{"formula": "the gas-phase dissociation GeF2Br2 → GeF2Br + Br", "xc": "PBE0-D3(BJ)//ωB97X-D3(BJ)", "remark": "not checked against measurements", "bond dissociation energy at 0 K [eV]": 3.23}
{"formula": "tetragonal P42/nmc Hf0.5Zr0.5O2 with Gd substituting 18.8% of the cation sites and charge-compensating vacancies on 4.69% of the O sites", "case": "zero stress, one Hf13Zr13Gd6O61 special quasirandom structure (SQS)", "xc": "r2SCAN+rVV10", "remark": "the tetragonal cell is distorted, and is tetragonal only on average; nearer to cubic than to tetragonal", "mean Bader charge of Gd [e]": 2.22, "mean Bader charge of Hf [e]": 2.73, "mean Bader charge of Zr [e]": 2.69, "mean Bader charge of O [e]": -1.37}
{"formula": "SiC", "sg": "P63mc", "case": "4H polytype, in compression along [0001], other stresses relaxed", "xc": "DFT (r2SCAN)", "remark": "past the first instability in r2SCAN", "shortest Si-C distance (among the unstrained crystal's neighbours, at the highest stress) [Å]": 1.76, "longest Si-C distance (among the unstrained crystal's neighbours, at the highest stress) [Å]": 1.91}
{"formula": "gaseous TeBr4", "case": "name: tellurium tetrabromide", "xc": "ωB97X-D3(BJ)", "zero-point energy [eV]": 0.091, "lowest harmonic wavenumber [cm-1]": 51, "highest harmonic wavenumber [cm-1]": 287}
{"formula": "O-site vacancy in 1:1 Ga:Zn amorphous oxide (cation atomic ratio)", "case": "sample #6 (162 atoms), Fermi level at the CBM, relative to ½O2", "xc": "hybrid DFT (HSE06)", "remark": "a learned potential made the glass; not checked against measurements", "lowest formation energy plus long-range migration barrier (charge +2) [eV]": 5.08}
{"formula": "free pair of neutral indium and thallium atoms", "case": "collision: head-on, energy: CM frame, electronic state: lowest found", "xc": "scalar-relativistic ωB97M-V", "remark": "not checked against measurements; lacks spin-orbit coupling, which matters here", "distance of closest approach (at 1 eV) [Å]": 2.217, "distance of closest approach (at 3 eV) [Å]": 2.060, "distance of closest approach (at 10 eV) [Å]": 1.819, "distance of closest approach (at 30 eV) [Å]": 1.568, "distance of closest approach (at 100 eV) [Å]": 1.287}
{"formula": "adsorbate layer of SiH3 on Mo3Si(110) with Si termination", "case": "slab area 1.35 × 10⁻¹⁴ cm² per cell", "xc": "r2SCAN+rVV10//rev-vdW-DF2", "remark": "not checked against measurements", "mean formation energy per adsorbate (0.7 per nm², against SiH4(g) and H2(g)) [eV]": -1.31, "mean formation energy per adsorbate (3.0 per nm², against SiH4(g) and H2(g)) [eV]": -1.29, "mean formation energy per adsorbate (3.7 per nm², against SiH4(g) and H2(g)) [eV]": -1.11, "mean formation energy per adsorbate (4.4 per nm², against SiH4(g) and H2(g)) [eV]": -0.98, "mean formation energy per adsorbate (5.9 per nm², against SiH4(g) and H2(g)) [eV]": -0.83}
{"formula": "amorphous In-Ga-Zn oxide (In:Ga:Zn = 1:3:2)", "case": "O atom (bonded to 2 Ga and 1 Zn; to 2 Ga and 2 Zn without the defect; 3.82 Å from the defect) at an O vacancy (charge +2; the missing O was bonded to 1 In, 1 Ga and 1 Zn; nearest metals Zn at 1.7 Å, Ga at 2.0 Å, In at 2.3 Å, Ga at 2.6 Å and Ga at 2.8 Å)", "xc": "DFT (r2SCAN)", "remark": "such values missed their lab check; a learned potential made the glass", "quadrupole coupling C_Q of ¹⁷O [MHz]": 5.26, "field-gradient asymmetry η": 0.53}
{"formula": "gaseous NbCl5, the monomer of Nb2Cl10", "case": "from the crystal with space group C2/m, 3 formula units per primitive cell", "xc": "rev-vdW-DF2", "dipole moment [D]": 0.00, "lowest harmonic wavenumber [cm-1]": 57}
{"formula": "free pair of neutral iron and niobium atoms", "case": "lowest electronic state found, classical scattering, repulsive part of the potential, vs. center-of-mass energy", "xc": "scalar-relativistic r2SCAN", "remark": "not checked against measurements", "momentum-transfer cross section (at 100 eV) [Å²]": 3.50, "momentum-transfer cross section (at 300 eV) [Å²]": 2.31, "momentum-transfer cross section (at 1000 eV) [Å²]": 1.35, "momentum-transfer cross section (at 3000 eV) [Å²]": 0.707}
{"formula": "oxygen vacancy near the a-Al2O3/a-In3GaZn2O8 interface", "case": "site in the amorphous Al2O3 film, 2.0 Å off interface 1, bonds to 2 aluminum and 1 indium", "xc": "hybrid DFT (HSE06)", "remark": "one site in one model; a metastable level; includes a wider rearrangement of the stack; not converged with the cell's size; this method missed its lab check", "transition level above valence band of amorphous In3GaZn2O8 (+1/0) [eV]": 2.20, "transition level below conduction band of amorphous In3GaZn2O8 (+1/0) [eV]": 0.06, "transition level above valence band of amorphous Al2O3 (+1/0) [eV]": 2.13, "transition level below conduction band of amorphous Al2O3 (+1/0) [eV]": 3.31}
{"formula": "bare molybdenum(110)", "case": "reaction Mo(NtBu)2(NMe2)2 → Mo(NtBu)2(NMe2)* + NMe2* (Mo(NtBu)2(NMe2)2 = bis(tert-butylimido)bis(dimethylamido)molybdenum) at a full inhibitor layer of (dimethylamino)trimethylsilane (bound by SiMe3(NMe2) → SiC5H14N* + ½ H2; 2.0 per nm²), 1.54 nm² of surface per supercell", "xc": "r2SCAN+rVV10", "remark": "not checked against measurements; a product has no bond to the surface, and might desorb; the inhibitors move aside, over an unknown barrier", "reaction energy (from the separated reactants to the adsorbed products) [eV]": -0.05}
{"formula": "amorphous SiO2 with 1.4 free OH per nm²", "case": "top Si atom (originally bonded to 4 O) carrying 1 HCOO (the surface has 1 H on its O atoms), 1.45 nm² cell", "xc": "r2SCAN+rVV10", "remark": "one patch of a glass that a learned potential made; the site is in a strained three-membered ring; the surface is metastable, as it has a lower form", "Bader charge of the Si atom [e]": 3.34, "total Bader charge of the ligands [e]": -0.84, "outward displacement of the Si atom [Å]": -0.30, "length of the Si atom's shortest bond to the surface [Å]": 1.61, "number of the Si atom's remaining bonds to the surface": 2}
{"formula": "amorphous SiO2 with one OH group per six Si atoms (Si36O75H6 model)", "case": "one H2 molecule, lowest-energy interstitial site of one cell, centre 3.18 Å from the nearest pristine host atom, shortest contact with the host H···O 2.96 Å", "xc": "r2SCAN+rVV10", "remark": "not checked against measurements; the glass is a bond-switching model", "solution energy (from the free gas, negative if bound) [eV]": -0.14, "zero-point correction to the solution energy [eV]": 0.05}
{"formula": "amorphous Al2O3 with 7.2×10¹⁴ OH/cm²", "case": "reaction [C2H5O]* + Mo(NtBu)2(NMe2)2 → NMe2* + [C2H5O]Mo(NtBu)2(NMe2) (Mo(NtBu)2(NMe2)2 = bis(tert-butylimido)bis(dimethylamido)molybdenum) at a full inhibitor layer of ethanol (bound by EtOH + OH* → C2H5O* + H2O; 5.4 per nm²), 1.11 nm² slab cell, gas phase at 10 Pa", "xc": "transition-state theory on ωB97M-V//r2SCAN+rVV10", "remark": "not checked against measurements; crowded by its periodic images; from a constrained structure, not a true saddle; in the adsorbed product the ligand only bridges to the surface; one patch of a glass that a learned potential made; the constraint may raise the top; the products lie above the transition state; the slab has a lower form; with estimated vibrations", "log10 of the net rate per site in s⁻¹, ignoring competing reactions (150 °C)": -16.2, "log10 of the net rate per site in s⁻¹, ignoring competing reactions (250 °C)": -14.2, "log10 of the net rate per site in s⁻¹, ignoring competing reactions (350 °C)": -12.8}
{"formula": "gaseous WCp(CO)", "case": "name: carbonyl(cyclopentadienyl)tungsten", "xc": "ωB97M-V//ωB97X-D3(BJ)", "remark": "a ground state's spin is unsure", "C 2p share of the orbital emptied by vertical ionization [%]": 45, "W 5d share of the orbital emptied by vertical ionization [%]": 35, "O 2p share of the orbital emptied by vertical ionization [%]": 14, "share of the orbital emptied by vertical ionization that lies outside the free atoms' occupied shells [%]": 6, "root-mean-square radius of the orbital emptied by vertical ionization [Å]": 2.0}
{"formula": "Ge", "sg": "Fd-3m", "case": "ordered alloy with Si substituting for 1 of 2 Ge atoms, GeSi (F-43m), uncharged cell, pure shear stress on (111) along [11-2], other stresses zero", "xc": "DFT (r2SCAN)", "distance between the Ge-Si neighbours that the load stretches most (at 38.5% shear strain) [Å]": 2.481}
{"formula": "a (100) superlattice of rutile TiO2 and GeO2", "case": "5 and 1 cation planes in turn, stress-free, space group P2/m, the ideal rutile cell's axes, single domain at 0 K and fixed strain", "xc": "DFT (PBEsol)", "remark": "the same calculation in r2SCAN+rVV10 missed its lab check; undoped rutile TiO2 comes out much too soft", "lowest principal static permittivity": 71.0, "middle principal static permittivity": 119, "highest principal static permittivity": 570}
{"formula": "low-density a-InGaZnO4 (ρ = 5.24 g/cm³)", "case": "In atom (bonded to 5 O; 3.98 Å from the defect) at an O vacancy holding one H (charge -1; as H on metal; the missing O was bonded to 2 Ga and 1 Zn; nearest metals Zn at 1.5 Å, Ga at 1.7 Å, Ga at 2.1 Å, In at 3.3 Å and In at 3.8 Å)", "xc": "HSE06 on r2SCAN geometries", "remark": "such values missed their lab check, which had only other elements; a learned potential made the glass; metals trap two of the electrons, and in HSE06 such forms are almost never as stable as charge +1", "quadrupole coupling C_Q of ¹¹⁵In [MHz]": -266}
{"formula": "the gas-phase ion-pair formation e⁻ + TiCl3(OSiH3) → TiCl2(OSiH3)⁺ + Cl⁻ + e⁻", "xc": "r2SCAN-D4//ωB97X-D3(BJ)", "remark": "not checked against measurements", "thermochemical threshold energy at 0 K [eV]": 8.72}
{"formula": "AlN(0001), with three F for every four top Al atoms", "case": "surface Al atom (bonded to 3 N, and to Cl of the adsorbate; 1.7 Å below the adsorbate-free surface's top heavy atom) beside reacted AlMe2Cl (split into C2H6Al (on Al and F) and Cl (on Al)), coverage 1.00 per nm²", "xc": "PBEsol ΔSCF on r2SCAN+rVV10 geometries", "remark": "its lab check passed, but had no case like this; the slab has an unscreened polarization field; the slab's own field lowers the top's lines by roughly 0.55 eV against the substrate's; its calibration, in a metal, may not carry over; other products may be lower", "core-level Al 2p3/2 binding energy (from the vacuum level of the adsorbate-free surface, calibrated to one measured line) [eV]": 79.75}
{"formula": "P21/m AuAl(010) with one adsorbed O atom per cell", "case": "160 Å² surface cell, cell with β = 92°", "xc": "r2SCAN + Boltzmann transport", "remark": "this method missed its lab check on pure metals; includes a change of the whole surface's reconstruction; a wider cell would probably scatter more", "diffuseness 1 - p of electron scattering (share of drift momentum lost, 0 if specular)": 0.414, "added resistivity times thickness per surface of a thick film (averaged over current directions) [μΩ cm nm]": 8.48, "added resistivity times thickness per surface of a thick film (current along [100]) [μΩ cm nm]": 10.74, "added resistivity times thickness per surface of a thick film (current perpendicular to [100]) [μΩ cm nm]": 6.24, "diffuse-scattering cross-section per defect [Å²]": 29.1, "rise in resistivity times thickness over the clean surface's, scaled to one defect per nm² [μΩ cm nm]": 5.95}
{"formula": "tetragonal La2H5", "sg": "I41/amd", "case": "r2SCAN-relaxed structure", "xc": "r2SCAN with spin–orbit coupling + Boltzmann transport with a constant mean free path", "remark": "the same calculation in r2SCAN missed its lab check; the mean Hall coefficient's sign depends on the scattering that is assumed", "ordinary weak-field Hall coefficient at 295 K (negative if electron-like) (field along a) [×10⁻¹⁰ m³/C]": -5.84, "ordinary weak-field Hall coefficient at 295 K (negative if electron-like) (field along c) [×10⁻¹⁰ m³/C]": 8.86, "ordinary weak-field Hall coefficient at 295 K (negative if electron-like) (averaged over directions) [×10⁻¹⁰ m³/C]": -0.939}
{"formula": "InP", "case": "pair made of cadmium at the indium position and oxygen at the phosphorus position, charge 0, C3v symmetry, local vibrational mode: the 2nd highest of 2, in a phonon gap", "xc": "PBEsol at r2SCAN's lattice", "remark": "its lab check passed, but had no case like this; the structure may be metastable in r2SCAN", "harmonic wavenumber (64-site cell, one k-point) [cm-1]": 215}